With RPBE, we obtain for the (001) surface of Pd6B (C2/c) a ΔE_ads of undissociated O2 at the RPBE level of -0.17 eV. Calculations on a (010)-oriented surface of Pd5B (palladium boride) (P2_1/c, No. 14) with RPBE yield a ΔE_ads of undissociated O2 at the RPBE level of -0.33 eV. With RPBE, we obtain for the (10-12) surface of SrCuBi (P63/mmc) a ΔE_ads of undissociated O2 at the RPBE level of -2.59 eV. With RPBE, we obtain for the (001) surface of Hf2GeSb3 (P-4m2) a ΔE_ads of undissociated O2 at the RPBE level of -1.49 eV.